[DFT-PBE] MnFePdNi2Pt3 (Amm2): ΔH_f = -0.24 eV atom⁻¹
[PET-OMat-S (machine-learned potential)] LaYBi2Se4 (P4/mmm): ΔH_f = -0.94 eV atom⁻¹
[DFT-r2SCAN] ordered Cs2.5Rb0.5AuGe4 (Pm) (remark: doubtful: it includes the strain energy of another functional's geometry): ΔH_f = -0.34 eV atom⁻¹
[DFT-r2SCAN] W2CrMoO12 (Pmm2) (remark: doubtful: it includes the strain energy of another functional's geometry): ΔH_f = -1.94 eV atom⁻¹
[DFT-PBE] Cs2Li2SiO4 (P-1): ΔH_f = -2.19 eV atom⁻¹
[PET-OMAD-S (machine-learned potential)] Sc3Ta3AlGaN2 (Amm2): ΔH_f = -0.91 eV atom⁻¹
[PW91] zinc-blende GaN (F-43m) (remark: doubtful: it includes the strain energy of another functional's geometry): ΔH_f = -0.49 eV atom⁻¹ [measured: GaN (P63mc): formation enthalpy -0.817 eV/atom (N2 equilibrium pressure)]
[AM05] Mn3Cu3Sn2 (Amm2) (remark: doubtful: it includes the strain energy of another functional's geometry): ΔH_f = 0.13 eV atom⁻¹